Within r2SCAN on HSE06 geometries, Ti at the Si position in β-silicon nitride (charge -2, spin 1, about Cs symmetry, nucleus: Si with 4 N at 1.67 to 1.76 Å, 3.32 Å from the atom with the most spin, mean of 2 alike) is found to have a Voronoi spin population of the atom of 0.007 electrons.
gaseous Ti(iPr)Cl3 (name: trichloro(isopropyl)titanium) was studied in B2GP-PLYP-D3(BJ)//ωB97X-D3(BJ) (remark: not checked against measurements), where its vertical IP equals 9.49 eV, its adiabatic ionisation potential (AIP) equals 8.75 eV, its EA_vert equals 1.49 eV, its adiabatic electron affinity equals 2.01 eV and its vertical detachment energy of the anion equals 2.38 eV.
Within rev-vdW-DF2 on r2SCAN+rVV10 geometries, one Hf atom on defect-free freestanding single-layer GaS (remark: the same calculation in r2SCAN+rVV10 missed its lab check; may not be converged; the highest hop lies on one face, not in the crossing) is found to have a penetration transition-state energy vs. free atom of -1.12 eV.
transition state 1 in the aqueous-phase In–P scission of the InP model cluster InCl<sub>2</sub>(H<sub>2</sub>O)-PH<sub>2</sub> by HCl (3 further explicit waters, etchant at 1 mol/L, its parts already together, a path on which the metal first binds the new group; at this point: In-Cl forms) was studied in ωB97M-V/SMD//B3LYP-D4, where its Wiberg bond index of the In–P bond to the leaving group equals 0.93, its IAO net charge q(In) of the central atom equals 1.03 e, its IAO atomic charge on the departing P atom equals -0.22 e and its In-Cl Wiberg bond order (forming bond) equals 0.20.
the surface reaction CH<sub>3</sub>C(CH)CH<sub>3</sub>_ads → CH<sub>3</sub>C(C)CH<sub>3</sub>_ads + H_ads on single-crystal Ir(111) was studied in rev-vdW-DF2 (remark: this method missed its lab check), where its forward barrier E<sub>a</sub>,fwd, referenced to the adsorbed reactant equals 0.02 eV.
Within r2SCAN-D4//ωB97X-D3(BJ), the gas-phase dissociative ionization e⁻ + Ru(chd)(CO)3 → Ru(chd)(CO)2⁺ + CO + 2 e⁻ (chd: 1,3-cyclohexadiene) (remark: not checked against measurements) is found to have a reaction threshold energy from thermochemistry at 0 K of 8.84 eV.
Within r2SCAN with HSE06 band edges, Ga on Si's site in diamond cubic Si in Fd-3m (with the pure elements as reservoirs) (remark: not checked against measurements) is found to have a defect formation enthalpy with the Fermi energy at midgap of 0.55 eV and an energetically most favorable charge state, Fermi level halfway between VBM and CBM of -1 e.
Within r2SCAN with HSE06 band edges, Ca at the Mg position in B1 magnesia (at the chemical-potential limit giving the lowest formation energy, Δμ(Ca) = -0.47 eV, Δμ(Mg) = 0 eV (elemental references)) (remark: not checked against measurements) is found to have a defect formation energy ΔH<sub>D</sub>,q (q = 0, E<sub>F</sub> = E<sub>V</sub>) of 1.09 eV and a defect formation enthalpy with the Fermi energy at midgap of 1.09 eV.
Within optB86b-vdW on r2SCAN geometries, W diffusing by the vacancy mechanism in tantalum mononitride in P-6m2 (on the Ta sublattice, in a pair with one Ta vacancy) (remark: not checked against measurements; activation energies built on it missed their lab check) is found to have an activation energy for migration in the [001] direction of 3.80 eV, an E<sub>m</sub> (3D), upper bound of 4.07 eV and a highest saddle-point energy for solute jumps, relative to the most stable solute–vacancy pair of 1.95 eV.
Within ωB97M-V/C-PCM//B3LYP-D4, the aqueous cleavage of the Hf-O bond of HfF3-OSi(OH)3 (a cluster model of a silicate of Hf) by H3PO4 (3 further explicit waters, etchant at 1 mol/L, a path on which the metal first binds the new group) (remark: this method missed its lab check; in ωB97M-V/SMD it lies below a neighboring minimum, so is no barrier from that side; includes the metal's uptake of water; the metal may hold too few waters; forms with a further bridge, which can be much lower, were left out) is found to have a relative Gibbs energy of TS2 (hydrogen transfer, 25 °C, separated reactants as zero) of -83.3 kJ mol⁻¹.
Within HSE06, an O vacancy in amorphous In-Ga-Zn oxide (In:Ga:Zn = 3:1:2) (168-atom sample no. 5) (remark: a learned potential made the glass; not checked against measurements; the highest saddle's energy is only estimated) is found to have a long-range E<sub>m</sub> from the lowest-energy site in the +2 charge state of 1.06 eV.
Within harmonic transition-state theory on RPBE//rev-vdW-DF2, the surface reaction CoH(PF<sub>3</sub>)<sub>2</sub>_ads → Co(PF<sub>3</sub>)<sub>2</sub>_ads + H_ads on single-crystal Co(0001) is found to have a log10 of the forward rate constant in s⁻¹ at 200 °C of 7.8, a log10 of the forward rate constant in s⁻¹ at 300 °C of 8.8 and a log10 of the forward rate constant in s⁻¹ at 400 °C of 9.5.
Within rev-vdW-DF2//r2SCAN+rVV10, the reaction MoOF4 → MoOF3* + F* at a full inhibitor layer of (dimethylamino)trimethylsilane (bound by SiMe3(NMe2) + H* → SiC3H9* + C2H7N; 2.8 per nm²) on a-SiO<sub>2</sub> slab with 4.1 surface OH per nm² (1.45 nm² supercell) (remark: not checked against measurements; a product has no bond to the surface, and might desorb; one patch of a glass that a learned potential made; the slab has a lower form) is found to have an adsorbed-product state energy with respect to the isolated reactants of -0.38 eV.
Within HSE06 (relaxed in HSE06), a-In-Ga-Zn-O (In:Ga:Zn = 3:1:1) containing an H_i defect (mean of the samples) (remark: a learned potential made the glass; not checked against measurements; the RPA puts such levels lower in energy) is found to have a position of the (+1/-1) defect level below the bottom of the conduction band (energetically most favourable site for each charge, hydride centres only at -1) of -1.11 eV.
Within PBEsol ΔSCF on r2SCAN+rVV10 geometries, an Al atom (bonded to 3 C) of gaseous tris(tert-butyl)aluminium (Al(tBu)3) (isolated-molecule calculation) (remark: its lab check passed, but lacked some of these elements; its calibration, in a metal, may not carry over) is found to have an Al 2p3/2 ionization potential (IP, relative to vacuum, aligned to one experimental line) of 78.65 eV.
Within PBEsol on rescaled r2SCAN geometries, a free-standing 0.66 nm thick (111) film of Rh in Fm-3m (3 atomic layers, with 8 N atoms/nm² adsorbed in an ordered layer on the top face) (remark: this method missed its lab check on elements' work functions) is found to have a (Φ<sub>top</sub> + Φ<sub>bottom</sub>)/2 of 5.65 eV.